Computed values

| compound | space group | case | method | remark | result |
|---|---|---|---|---|---|
| (2×2)-O_hcp/Ru(0001) at θ_O = 0.25 | - | C atom (bonded to H, 2 C and Ru; one of 5 alike) of intact adsorbed (benzene)(1,3-cyclohexadiene)ruthenium, at a coverage of 0.99/nm² | r2SCAN ΔSCF on r2SCAN+rVV10 geometries | not checked against measurements; partly dissociated, with a bond stretched by over 18%; at best metastable, as a reacted form is lower | core-level C 1s binding-energy shift (relative to C bonded to H, 2 C and Ru in gaseous Ru(C6H6)(chd), a weighted mean over 10 such atoms, after adding the adsorbate-free surface's work function) -0.07 eV; initial-state part of the C 1s shift (relative to C bonded to H, 2 C and Ru in gaseous Ru(C6H6)(chd), a weighted mean over 10 such atoms, after adding the adsorbate-free surface's work function) 1.81 eV; final-state (screening) part of the C 1s shift (relative to C bonded to H, 2 C and Ru in gaseous Ru(C6H6)(chd), a weighted mean over 10 such atoms, after adding the adsorbate-free surface's work function) -1.88 eV |
| amorphous Si3N4 with surface densities of 4.3 F per nm² and 4.3 NH per nm² | - | C atom (bonded to 3 H and Al; one of 3 alike) of intact adsorbed AlMe3, at a coverage of 0.86/nm² | HSE06 ΔSCF on r2SCAN+rVV10 geometries | not checked against measurements; one small patch, and a learned potential made the glass; the surface is metastable, as it has a lower form | chemical shift of the carbon 1s binding energy relative to carbon bound to 3 H and Al in vapour-phase trimethylaluminium -1.96 eV |
| Si(100)-(2×1), with one OH and one H on each dimer, and every OH on the same side of the row | - | C atom (in C16H41HfN4; bonded to 2 H, N and C; one of 8 alike) of reacted Hf(NEt2)4 (turned into C16H41HfN4 (with H from the slab, on O)), coverage 0.42 per nm² | PBEsol ΔSCF on r2SCAN+rVV10 geometries | not checked against measurements; the surface is metastable, as it has a lower form; other products may be lower | core-level C 1s binding-energy shift (relative to C bonded to 2 H, N and C in gaseous Hf(NEt2)4, a mean over 8 such atoms) -0.71 eV |
| hydroxylated monoclinic ZrO2(-111) surface (4.5 bridging OH/nm²) | - | C atom (in C6H18N3Ti; bonded to 3 H and N; one of 6 alike) of the adsorbed product of the step O-H* + Ti(NMe2)4 → O-Ti(NMe2)3* + HNMe2, at a coverage of 0.75/nm² | HSE06 ΔSCF on r2SCAN+rVV10 geometries | not checked against measurements; the product may have lower forms | C 1s core-level shift vs. C bonded to 3 H and N in gas-phase Ti(NMe2)4, averaged over 8 such atoms -0.84 eV |
| zinc-blende AlAs | F-43m | C on As's site next to a vacancy of As, charge +2, atom: C with 4 Al at 1.95 to 2.05 Å, part of the defect | PBEsol ΔSCF on r2SCAN geometries | such values missed their lab check; one k-point can split like atoms by about 0.3 eV | C 1s BE shift referenced to the carbon-on-arsenic defect with charge -1 0.93 eV |
| Si0.5Ge0.5(100) passivated with OH on the Si end and H on the Ge end of every dimer, switching sides from one dimer to the next in the row | - | C atom (in C5H2F6O2; bonded to 3 F and C; one of 2 alike) of reacted hexafluoroacetylacetone (enol) (inserted into a surface Ge-Si bond), at a coverage of 0.82/nm² | HSE06 ΔSCF on r2SCAN+rVV10 geometries | not checked against measurements; one random arrangement of the alloy; other products may be lower; less sure, as electrons probably drifted into a level that the hole pulls down | C 1s BE shift relative to the free Hhfac molecule (C bonded to 3 F and C), 2-atom average -2.32 eV |
| fluorinated monoclinic HfO2(-111), with 18.3 F per nm² | - | C atom (bonded to N and 2 C; one of 2 alike) of intact adsorbed benzotriazole, coverage 0.76 per nm² | r2SCAN ΔSCF on r2SCAN+rVV10 geometries | not checked against measurements; the surface is metastable, as it has a lower form; a bond of the surface opens | core-level C 1s binding-energy shift (relative to C bonded to N and 2 C in gaseous benzotriazole, a mean over 2 such atoms) 1.26 eV; initial-state part of the C 1s shift (relative to C bonded to N and 2 C in gaseous benzotriazole, a mean over 2 such atoms) 2.38 eV; final-state (screening) part of the C 1s shift (relative to C bonded to N and 2 C in gaseous benzotriazole, a mean over 2 such atoms) -1.12 eV |
| (0001)-oriented α-Al2O3 with its surface hydroxylated to 15.3 bridging OH per nm² | - | C atom (in a molecule with no bond to the surface; bonded to 4 C; C-C 1.51 to 1.54 Å) of intact adsorbed 2,2,6,6-tetramethyl-3,5-heptanedione (enol), at a coverage of 0.73/nm² | r2SCAN ΔSCF on r2SCAN+rVV10 geometries | not checked against measurements | core-level C 1s binding-energy shift (relative to C bonded to 4 C in gaseous Hthd, 1.51, 1.53, 1.54 and 1.54 Å from its heavy neighbours) -0.30 eV; initial-state part of the C 1s shift (relative to C bonded to 4 C in gaseous Hthd, 1.51, 1.53, 1.54 and 1.54 Å from its heavy neighbours) 0.36 eV; final-state (screening) part of the C 1s shift (relative to C bonded to 4 C in gaseous Hthd, 1.51, 1.53, 1.54 and 1.54 Å from its heavy neighbours) -0.66 eV |
| amorphous SiO2 with 2.1 OSiMe3 and 2.1 OH per nm² | - | C atom (in C2H4O; bonded to H, O and C, and to C of the surface) of reacted MeCHO (turned into C3H7O (with CH3 from the slab, on Si)), coverage 0.69 per nm² | r2SCAN ΔSCF on r2SCAN+rVV10 geometries | not checked against measurements; one small patch, and a learned potential made the glass; the surface is metastable, as it has a lower form; other products may be lower | core-level C 1s binding-energy shift (relative to C bonded to H, O and C in gaseous MeCHO) -2.75 eV; initial-state part of the C 1s shift (relative to C bonded to H, O and C in gaseous MeCHO) -1.23 eV; final-state (screening) part of the C 1s shift (relative to C bonded to H, O and C in gaseous MeCHO) -1.52 eV |
| bare Cu(111) | - | C atom (bonded to H, C and Co, and to 3 Cu of the surface) of intact adsorbed dicobalt hexacarbonyl tert-butylacetylene, coverage 0.67 per nm² | RPBE ΔSCF on r2SCAN+rVV10 geometries | not checked against measurements; partly dissociated, with a bond stretched by over 18% | core-level C 1s binding-energy shift (relative to C bonded to H, C and 2 Co in gaseous CCTBA, after adding the adsorbate-free surface's work function) -2.04 eV |
| clean Mo(110) | - | C atom (in C4H12N2Ti; bonded to 3 H and N; C-N 1.46 Å; one of 3 alike) of the adsorbed product of the step Ti(NMe2)3* → Ti(NMe2)2* + NMe2* (earlier: Ti(NMe2)4 dissociates at its bond to NMe2), at a coverage of 0.89/nm² | r2SCAN ΔSCF on r2SCAN+rVV10 geometries | not checked against measurements; the product may have lower forms | core-level C 1s binding-energy shift (relative to C bonded to 3 H and N in gaseous Ti(NMe2)4, a mean over 8 such atoms, after adding the adsorbate-free surface's work function) -0.64 eV; initial-state part of the C 1s shift (relative to C bonded to 3 H and N in gaseous Ti(NMe2)4, a mean over 8 such atoms, after adding the adsorbate-free surface's work function) 1.79 eV; final-state (screening) part of the C 1s shift (relative to C bonded to 3 H and N in gaseous Ti(NMe2)4, a mean over 8 such atoms, after adding the adsorbate-free surface's work function) -2.43 eV |
| clean W(110) | - | C atom (in C8H24N4Ta; bonded to 3 H and N; C-N 1.47 Å; one of 6 alike) of reacted Ta(NMe2)5 (split into C8H24N4Ta (on W) and C2H6N (on W)), at a coverage of 0.88/nm² | PBEsol ΔSCF on r2SCAN+rVV10 geometries | not checked against measurements; other products may be lower | C 1s XPS chemical shift vs. C bonded to 3 H and N in gas-phase Ta[N(CH3)2]5 (adsorbate-free surface work function added) -0.46 eV |
| clean Al(111) | - | C atom (in C5H5Co; bonded to H, 2 C and Co; one of 5 alike) of the adsorbed product of the step Co(C5H5)(CO)* → Co(C5H5)* + CO* (earlier: CoCp(CO)2 dissociates at its bond to CO), at a coverage of 0.91/nm² | PBEsol ΔSCF on r2SCAN+rVV10 geometries | not checked against measurements; the product may have lower forms | core-level C 1s binding-energy shift (relative to C bonded to H, 2 C and Co in gaseous CoCp(CO)2, after adding the adsorbate-free surface's work function) -2.31 eV |
| La2O3(0001) (hexagonal phase, clean surface) | - | C atom (bonded to H and 2 C, and to La of the surface) of intact adsorbed acetylacetone (enol), at a coverage of 0.83/nm² | PBEsol ΔSCF on r2SCAN+rVV10 geometries | not checked against measurements; at best metastable, as a reacted form is lower; a little less sure, as it converged slowly | C 1s core-electron binding energy shift (ΔCEBE) from the C whose bonded neighbours are H and 2 C in gas-phase H(acac) -1.88 eV |
| diamond (carbon) | - | substitutional Mg atom neighboring a substitutional As atom (Mg_C–As_C), charge +1, atom: C with 3 C at 1.48 to 1.65 Å, 1 Mg at 1.84 Å and 1 As at 2.32 Å, 1.8 Å from the defect | PBEsol ΔSCF on r2SCAN geometries | such values missed their lab check; one k-point can split like atoms by about 0.3 eV | change in carbon 1s binding energy from its perfect-crystal value -0.78 eV |
| 4H-SiC | P63mc | interstitial Ir, 4H polytype, charge -1, atom: C with 3 Si at 1.76 to 1.88 Å and 1 Ir at 2.08 Å, 2.1 Å from the defect | r2SCAN ΔSCF | such values missed their lab check | C 1s core-level shift relative to the same site in the perfect crystal -1.24 eV; C 1s binding energy minus its site-averaged value in the defect-free lattice -1.27 eV; initial-state C 1s binding-energy shift with respect to the corresponding site in the pristine crystal -0.91 eV; final-state contribution to the C 1s core-level shift relative to the same site in the perfect crystal -0.33 eV |
| clean Ta(110) | - | C atom (in C8H13Pt; bonded to 3 H and Pt) of reacted Pt(MeCp)Me3 (split into C8H13Pt (on Ta) and CH3 (on Ta)), at a coverage of 0.81/nm² | PBEsol ΔSCF on r2SCAN+rVV10 geometries | not checked against measurements; other products may be lower | C 1s BE shift (adsorbate-free surface WF added, ref. C bonded to 3 H and Pt in MeCpPtMe3 gas) -1.06 eV |
| zinc-blende InP | F-43m | C on P's site next to interstitial H, charge 0, atom: C with 1 H at 1.11 Å and 3 In at 2.22 Å, part of the defect | r2SCAN ΔSCF | such values missed their lab check; one k-point can split like atoms by about 0.3 eV | C 1s BE shift referenced to the carbon-on-phosphorus defect with charge -1 0.43 eV; initial-state C 1s binding-energy shift with respect to the C_P defect with charge -1 0.12 eV; final-state relaxation contribution to the C 1s BE shift (reference: C on the P sublattice at charge -1) 0.31 eV |
| clean Pt(111) | - | C atom (in C12H9Co2O6; bonded to O and Co; one of 2 alike) of reacted dicobalt hexacarbonyl tert-butylacetylene (split into C12H9Co2O6 (on Pt) and H (on Pt)), at a coverage of 0.94/nm² | r2SCAN ΔSCF on r2SCAN+rVV10 geometries | not checked against measurements; other products may be lower | core-level C 1s binding-energy shift (relative to C bonded to O and Co in gaseous CCTBA, a mean over 6 such atoms, after adding the adsorbate-free surface's work function) -1.44 eV; initial-state part of the C 1s shift (relative to C bonded to O and Co in gaseous CCTBA, a mean over 6 such atoms, after adding the adsorbate-free surface's work function) 0.76 eV; final-state (screening) part of the C 1s shift (relative to C bonded to O and Co in gaseous CCTBA, a mean over 6 such atoms, after adding the adsorbate-free surface's work function) -2.20 eV |
| bare Ge(100), with buckled dimers (p(2×2)) | - | C atom (in C2H6N; bonded to 3 H and N; one of 2 alike) of the adsorbed product of the step ZrCp(NMe2)3 → Zr(C5H5)(NMe2)2* + NMe2*, coverage 0.78 per nm² | PBEsol ΔSCF on r2SCAN+rVV10 geometries | not checked against measurements; the product may have lower forms | C 1s core-level shift relative to C bonded to 3 H and N in gas-phase ZrCp(NMe2)3 -0.95 eV |
| bare GaAs(110) surface | - | C atom (bonded to H, O and 2 C) of intact adsorbed iPrOH, at a coverage of 0.74/nm² | r2SCAN ΔSCF on r2SCAN+rVV10 geometries | not checked against measurements | ΔE_B(C 1s) relative to C(H, O, 2 C) in gaseous iPrOH -0.26 eV; initial-state part of the C 1s shift (relative to C bonded to H, O and 2 C in gaseous iPrOH) 1.43 eV; final-state (screening) part of the C 1s shift (relative to C bonded to H, O and 2 C in gaseous iPrOH) -1.69 eV |
| TiN(111) with NH adsorbed at 100% of the lattice positions that the next N atoms would occupy | - | C atom (in C9H21O3Ti; bonded to 3 H and C; one of 6 alike) of the adsorbed product of the step N-H* + Ti(OiPr)4 → N-Ti(OiPr)3* + iPrOH, at a coverage of 1.08/nm² | RPBE ΔSCF on r2SCAN+rVV10 geometries | not checked against measurements; an idealized termination; the product may have lower forms; the hole is probably overscreened in this small cell | core-level C 1s binding-energy shift (relative to C bonded to 3 H and C in gaseous Ti(OiPr)4, after adding the adsorbate-free surface's work function) -1.55 eV |
| bare β-Ga2O3 (010) surface | - | C atom (in C4H10Ga; bonded to 3 H and C; 3.0 Å above the adsorbate-free surface's top heavy atom) of reacted GaEt3 (split into C4H10Ga (on O) and C2H5 (on Ga)), at a coverage of 0.73/nm² | PBEsol ΔSCF on r2SCAN+rVV10 geometries | not checked against measurements; the surface is metastable, as it has a lower form; other products may be lower | C 1s core-level shift with respect to C bound to 3 H and one C in gas-phase triethylgallium 0.37 eV |
| hydroxylated cubic bixbyite In2O3(111) (3.4 bridging OH/nm²) | - | C atom (in C9H21O3Ti; bonded to 3 H and C; one of 6 alike) of the adsorbed product of the step O-H* + Ti(OiPr)4 → O-Ti(OiPr)3* + iPrOH, at a coverage of 0.56/nm² | r2SCAN ΔSCF on r2SCAN+rVV10 geometries | not checked against measurements; the product may have lower forms | core-level C 1s binding-energy shift (relative to C bonded to 3 H and C in gaseous Ti(OiPr)4) -0.76 eV; initial-state part of the C 1s shift (relative to C bonded to 3 H and C in gaseous Ti(OiPr)4) 0.07 eV; final-state (screening) part of the C 1s shift (relative to C bonded to 3 H and C in gaseous Ti(OiPr)4) -0.83 eV |